Calculated properties

Compound  Space group  System  Functional  Remark  Result
c-Si  -  substitutional Mg impurity, charge -1, spin 1/2, about C3v symmetry, nucleus: Si with 3 Si at 2.32 to 2.33 Å and 1 Mg at 2.66 Å, with the most spin  HSE06  the isotropic part lacks core polarization  isotropic ²⁹Si hyperfine coupling a -93.6 MHz; axial ²⁹Si hyperfine coupling b (A∥ = a + 2b) -50.4 MHz
GaP  F-43m, #216  Shockley partial of 90° character, Burgers vector 1/6⟨112⟩, line along ⟨110⟩, glide plane (111), core structure: glide set, with the single-period reconstruction, dipole array with cores 19 Å apart  r2SCAN  not checked against measurements  lowest change in an atom's Voronoi volume from the bulk (at the P core) -6.5 %; highest change in an atom's Voronoi volume from the bulk (at the P core) 5.8 %
Ti–N bond-breaking step in wet etching of surface-oxidized titanium nitride by aqueous HF with H3O⁺ (TiF3-NH2 cluster)  -  via initial addition of the incoming ligand to the metal, 1 M etchant as a preformed complex, 3 added explicit waters  ωB97M-V/SMD//B3LYP-D4  this method missed its lab check; the metal has fewer neighbors than in many solids, so may react far more easily than its film; the metal may hold too few waters; ωB97M-V's barriers on metals are below measured ones  Gibbs energy barrier at 25 °C (largest rise from the reactants or any minimum reached first) 62.4 kJ/mol; log10 of the Eyring rate per bond in s⁻¹ (25 °C, 1 mol/L of preassociated etchant) 1.9
HfZrO4  Pc, #7  Zr vacancy, spin magnetic moments of 0 and 1 μB in charge states 0 and -1, respectively  DD-r2SCAN  the same atoms are lower as another defect; a lower electronic state was found; the host also self-traps holes; such values missed their lab check  vertical photoionization energy (hole release from charge 0) 6.03 eV
layer of atomic H on the Ni/Si-terminated NiSi(111) surface  -  axes b < a < c, 10.4 H atoms/nm²  BEEF-vdW on rescaled rev-vdW-DF2 geometries  the same calculation in rev-vdW-DF2 missed its lab check on pure metals; metastable, as a structure with two adatoms bonded lies lower  mean adsorption energy per H atom (H taken from gaseous ½ H2, negative if exothermic) -0.10 eV
amorphous ternary oxide containing gallium and zinc in a mole ratio of 2 to 1  -  O atom (bonded to 2 Ga and 2 Zn; 3.98 Å from the defect) at an O vacancy (charge 0; the missing O was bonded to 3 Ga; nearest metals Ga at 1.4 Å, Ga at 1.6 Å, Ga at 2.3 Å, Zn at 3.2 Å and Ga at 3.3 Å)  HSE06 on r2SCAN geometries  such values missed their lab check; a learned potential made the glass  quadrupole coupling C_Q of ¹⁷O 2.55 MHz
α-Al2O3  R-3c  C on Al's site next to Si on Al's site, charge +2, C3 symmetry, local vibrational mode: the highest of 2, 2-fold degenerate  r2SCAN  -  share of the mode's kinetic energy (on the defect's C) 0.75; share of the mode's kinetic energy (on an O 1.30 Å from the defect's C, the highest in share of 3 such) 0.07; share of the mode's kinetic energy (on an O 1.30 Å from the defect's C, the 2nd highest in share of 3 such) 0.07; share of the mode's kinetic energy (on an O 1.30 Å from the defect's C, the 3rd highest in share of 3 such) 0.07
wurtzite GaN  -  N vacancy, spin magnetic moments of 0 and 1 μB in charge states +1 and 0, respectively  DD-r2SCAN + one-dimensional multiphonon theory with HSE06 coupling  from an extrapolated curve; other routes probably dominate; such values missed their lab check badly, and real capture can be far faster  direct multiphonon capture cross-section at 300 K (electron capture at charge +1) 1e-15 cm²